DFT results

With PBE, we obtain for Mo2KP2 in I4/mmm a net magnetic moment of 0.00 μB per atom.

With r2SCAN, we obtain for Ca2GeSiN4 in I-4 a net magnetic moment of 0.00 μB per atom.

With PBE, we obtain for Rh2CeSi2 in I4/mmm a net magnetic moment of 0.12 μB per atom.

Calculations on CdCsP3O9 in Pnma with r2SCAN yield a net magnetic moment of 0.00 μB per atom.

Calculations on Ca2LuNbO6 in P21/c with r2SCAN yield a net magnetic moment of 0.00 μB per atom.

With PBE, we obtain for In3La7Ca2N3 in Cmmm a net magnetic moment of 0.00 μB per atom.

With r2SCAN, we obtain for W2NaCs3O8 in P-3m1 a net magnetic moment of 0.00 μB per atom.

Calculations on BiYPbO6 in P312 with r2SCAN yield a net magnetic moment of 0.00 μB per atom.